Simulation summary

r2SCAN+D3(BJ) predicts that SnCl3 [C2/m] (at 4 GPa) (remark: doubtful: the cells may differ in a second way, such as a distortion that only some of them made, so their differences needn't come from the stated change) has a calculated density of 3.764 g/cm^3, a mean NN distance of 2.339 angstrom, a shortest Cl nearest-neighbour distance of 2.312 angstrom, a first-shell Cl bond distance (max.) of 2.420 angstrom and a dilatation ΔV/V of -27.66 %.

r²SCAN gives tetragonal CaPd2Zr [P4/mmm, No. 123] a calculated density of 6.941 g/cm^3, a mean NN distance of 2.906 angstrom, a length of lattice vector a of 3.389 angstrom, a lattice constant c of 7.169 angstrom and a mean distance between the palladium site and the 13 closest atoms of 3.117 angstrom.

r²SCAN gives monoclinic BaP2Pt [P2/m, No. 10] a calculated density of 6.987 g/cm^3, a mean NN distance of 2.526 angstrom, a length of lattice vector a of 4.583 angstrom, a b-axis lattice constant of 3.918 angstrom, a lattice constant c of 5.282 angstrom and an angle β between the conventional lattice vectors a and c of 98.80 degrees.

r²SCAN predicts that tetragonal Ag2AuIn [P4/mmm, No. 123] has a calculated density of 11.70 g/cm^3, a mean NN distance of 2.904 angstrom, a length of lattice vector a of 3.097 angstrom, a lattice constant c of 7.808 angstrom and a mean distance between the silver site and the 13 closest atoms of 3.045 angstrom.

r²SCAN gives rhombohedral ordered Cd0.5Hg0.5Se0.25Te0.75 [R3m, No. 160] a calculated density of 6.695 g/cm^3, a mean NN distance of 2.772 angstrom, a length of lattice vector a of 4.574 angstrom, a lattice constant c of 44.67 angstrom and a mean distance between the mercury site and the 4 closest atoms of 2.828 angstrom.

r²SCAN predicts that monoclinic Al2As2In4NSb3 [Pm, No. 6] has a calculated density of 5.347 g/cm^3, a mean NN distance of 2.461 angstrom, a length of lattice vector a of 7.392 angstrom, a b-axis lattice constant of 4.228 angstrom, a lattice constant c of 10.36 angstrom and an angle β between the conventional lattice vectors a and c of 90.33 degrees.

r²SCAN gives half-Heusler PtSbSc ((110) in-plane biaxial strain of -1%) a calculated density of 9.472 g/cm^3, a mean NN distance of 2.730 angstrom, a shortest Sc nearest-neighbour distance of 2.729 angstrom, a first-shell Sc bond distance (max.) of 2.753 angstrom and a strain perpendicular to the (110) plane of 0.782 %.

r²SCAN gives cubic AgPt4Y [F-43m, No. 216] a calculated density of 15.23 g/cm^3, a mean NN distance of 2.807 angstrom, a length of lattice vector a of 7.526 angstrom and a mean distance between the yttrium site and the 16 closest atoms of 3.155 angstrom.

r²SCAN predicts that tetragonal AlCuHg2Se4 [I-4, No. 82] has a calculated density of 6.644 g/cm^3, a mean NN distance of 2.479 angstrom, a length of lattice vector a of 5.915 angstrom, a lattice constant c of 11.54 angstrom and a mean distance between the selenium site and the 4 closest atoms of 2.548 angstrom.

HSE gives tetragonal CaSe4SiTl2 [I-42m, No. 121] a calculated density of 5.738 g/cm^3, a mean NN distance of 2.617 angstrom, a length of lattice vector a of 8.048 angstrom, a lattice constant c of 7.084 angstrom and a mean distance between the calcium site and the 4 closest atoms of 2.871 angstrom.

r²SCAN predicts that rhombohedral AgSSeY [R-3m, No. 166] has a calculated density of 5.473 g/cm^3, a mean NN distance of 2.697 angstrom, a length of lattice vector a of 4.401 angstrom, a lattice constant c of 33.41 angstrom and a d_min(Ag–any atom) of 2.726 angstrom.

r²SCAN predicts that ScHf3Ta2 [P-62m] has a calculated density of 12.41 g/cm^3, a mean NN distance of 3.049 angstrom, a length of lattice vector a of 5.426 angstrom, a lattice constant c of 4.945 angstrom and a mean distance between the tantalum site and the 12 closest atoms of 3.083 angstrom.

HSE gives trigonal HMgRaSb [P3m1, No. 156] a calculated density of 5.714 g/cm^3, a mean NN distance of 2.365 angstrom, a length of lattice vector a of 4.807 angstrom, a lattice constant c of 5.417 angstrom and a mean distance between the antimony site and the 3 closest atoms of 2.825 angstrom.

r²SCAN gives tetragonal Ag2Rh [I4/mmm, No. 139] a calculated density of 10.99 g/cm^3, a mean NN distance of 2.756 angstrom, a length of lattice vector a of 2.756 angstrom, a lattice constant c of 12.68 angstrom and a mean distance between the silver site and the 12 closest atoms of 2.845 angstrom.

r²SCAN predicts that tetragonal OPb2SnSr [P4/mmm, No. 123] has a calculated density of 8.223 g/cm^3, a mean NN distance of 2.716 angstrom, a length of lattice vector a of 5.110 angstrom, a lattice constant c of 4.924 angstrom and a mean distance between the lead site and the 2 closest atoms of 2.555 angstrom.

r²SCAN gives rhombohedral CaNi2Si [R-3m, No. 166] a calculated density of 4.580 g/cm^3, a mean NN distance of 2.443 angstrom, a length of lattice vector a of 3.969 angstrom, a lattice constant c of 14.79 angstrom and a mean distance between the silicon site and the 6 closest atoms of 2.318 angstrom.